{"formula": "CaAuPdGe2", "sg": "I-4m2", "xc": "r²SCAN", "average volume per atom [Å³ per atom]": 19.6}